Simulation summary

Q: What does r²SCAN+D3(BJ) give for WMoS₂Se₂ in No. 12 (remark: doubtful)?
A: The m_e* is 0.70 m₀.

Q: What does PBEsol give for a (311) slab of cuprite (dicopper oxide) (d_slab = 5.1 Å)?
A: The specific surface energy is 0.69 J/m².

Task: estimate the r2SCAN result for a (001) slab of BiGaO₃ in No. 62 (d_slab = 10.8 Å) (remark: doubtful: the cells may differ in a second way, such as a distortion that only some of them made, so their differences needn't come from the stated change).
Answer: VBM depth below vacuum 5.00 eV

Task: estimate the r2SCAN result for a (10-11) slab of calcium titanium oxide (CaTiO₃) in No. 148 (d_slab = 13.1 Å).
Answer: theoretical minimum direct band gap 4.122 eV
In the lab, bulk CaTiO3 (orthorhombic perovskite, Pnma) shows a smallest direct gap of 3.5 eV (Gamma-Gamma, approximate).

Task: estimate the PET-OMAD-S (machine-learned potential) result for a (010) slab of MgZn₃S₄ in No. 8 (d_slab = 5.8 Å).
Answer: specific surface energy 0.50 J/m²

Task: estimate the PBEsol result for a (110) slab of NbWO₄ in No. 109 (d_slab = 7.3 Å).
Answer: density of states N(E) averaged over approximately E_F ± 0.2 eV 0.239 states/eV per atom

Q: What does HISS give for CsZnInP₂ in No. 12?
A: The theoretical band gap is 1.86 eV.

Task: estimate the PBEsol result for a (010) slab of Cs₂AgNbS₄ in No. 70 (d_slab = 14.1 Å).
Answer: specific surface energy 0.21 J/m²

Task: estimate the r2SCAN result for neutral Fᵢ in AuAsO₃ in No. 12 (30-atom supercell, elemental reference states).
Answer: formation energy -0.38 eV

Task: estimate the r2SCAN result for neutral Niᵢ in Rb₂NiBr₄Cl₂ in No. 139 (36-atom supercell, elemental reference states).
Answer: formation energy -1.40 eV

Q: What does r2SCAN give for the (101) surface of U3Si in I4/mcm (7.3 Å film)?
A: The workfunction is 3.35 eV.

Q: What does HSE06 give for a neutral Ti-on-Pt antisite in TiPt2Ga in Pmmn (32-atom cell)?
A: The density of states N(E) averaged over approximately E_F ± 0.4 eV is 0.389 states/eV per atom.

Q: What does PBEsol give for a (010) slab of Sc₃PTe in No. 11 (d_slab = 5.8 Å)?
A: The specific surface energy is 1.36 J/m².

Task: estimate the LDA result for neutral Va(O) (4-fold site) in SrPtO₃ in No. 63 (30-atom supercell, elemental reference states) (remark: doubtful: it includes the strain energy of another functional's geometry).
Answer: formation energy 3.62 eV

Q: What does HISS give for TiMo₃Te₈ in No. 25?
A: The density of states N(E) averaged over approximately E_F ± 0.4 eV is 0.272 states/eV per atom.

Task: estimate the r²SCAN+rVV10 result for the (010) surface of Ti2RuCoSi2 in Pmn21 (12.2 Å film).
Answer: workfunction 4.89 eV

Task: estimate the HSEsol+SOC result for a (11-20) slab of InAlPSb in No. 160 (d_slab = 6.3 Å).
Answer: theoretical band gap 0.79 eV

Q: What does r2SCAN give for a neutral N vacancy in HgZnC4N4S4 in P1 (28-atom cell)?
A: The total spin magnetic moment of the cell is 1 μ_B and the largest local spin magnetic moment μ_spin is 0.287 μ_B.

Q: What does PET-OMat-S (machine-learned potential) give for S substituting for As (site 4 of 4) in Ga6AlAs7 in I-4m2 (1 in 14)?
A: The substitution energy E_sub is -0.14 eV.

Q: What does PBEsol give for neutral Va(Pd) in KNaPdS₂ in No. 36 (supercell of 50 atoms) (remark: doubtful: the moment doesn't fit the electron count, so bands are partly filled on this k-mesh)?
A: The total spin magnetic moment of the cell is 1.878 μ_B and the largest local spin magnetic moment μ_spin is 0.162 μ_B.

Task: estimate the r2SCAN result for a neutral C-on-Al antisite (site 1 of 2) in Hf4Nb2Al3C3 in C2/c (24-atom cell, from the pure elements).
Answer: formation energy 3.27 eV

Task: estimate the vdW-DF2 result for Pd3AuZn4 in P4/mmm.
Answer: density of states N(E) averaged over approximately E_F ± 0.2 eV 0.290 states/eV per atom

Q: What does PBEsol give for neutral Va(Hf) in HfZrCr₄ in No. 216 (24-atom supercell, elemental reference states)?
A: The formation energy is 5.40 eV.

Task: estimate the MS0 result for Pt₅Ag₆ in No. 8.
Answer: density of states N(E) averaged over approximately E_F ± 0.4 eV 0.557 states/eV per atom

Task: estimate the r2SCAN result for Sn(Ge) in cesium hexafluorogermanate (Cs₂GeF₆) in No. 225 (substituted fraction x = 1/4) (remark: doubtful).
Answer: theoretical largest energy gap near the Fermi level 6.879 eV and theoretical E_LUMO − E_HOMO 6.879 eV

Task: estimate the r²SCAN50 result for neutral Zn(Cd) in CdZn₃Te₄ in No. 1 (supercell of 32 atoms).
Answer: theoretical largest energy gap near the Fermi level 4.508 eV and theoretical E_LUMO − E_HOMO 4.508 eV

Task: estimate the PBEsol result for Bi(Sn) in chalcopyrite cadmium tin arsenide (substituted fraction x = 1/8).
Answer: theoretical E_LUMO − E_HOMO 0.000 eV

Q: What does PBEsol give for a neutral Ni-on-Si antisite (9-fold site) in HfNi6Si4 in P-6m2 (33-atom cell)?
A: The degree of spin polarisation around E_F is -6.07 %, the total spin magnetic moment of the cell is 0.337 μ_B and the largest local spin magnetic moment μ_spin is 0.281 μ_B.

Task: estimate the r²SCAN+SOC result for Br(Te) (next to 4 Hg) in CdHg₄Te₅ in No. 82 (20% Br doping).
Answer: theoretical E_LUMO − E_HOMO 0.000 eV

Q: What does PBEsol give for SrRhGa in P4/nmm?
A: The volume is 23.2 Å³/atom.

Task: estimate the PBEsol result for neutral Va(O) (2-fold site) in SrSnP₂O₈ in No. 147 (supercell of 36 atoms).
Answer: theoretical largest energy gap near the Fermi level 3.659 eV and theoretical E_LUMO − E_HOMO 3.659 eV
Experiment gives undoped SrSnP2O8 (phase not stated) an optical gap of 3.76 eV (UV absorption edge, UV-Vis absorption).

Task: estimate the rVV10 result for a sheet of Zr3VSe8 in R-3m (2 layers).
Answer: cleavage energy 0.38 J/m²